First-principles data

- AcLaLi4K2As4 in C2/m, -0.5% biaxial strain in the (001) plane: DFT-r2SCAN calculated minimum direct band gap 1.300 eV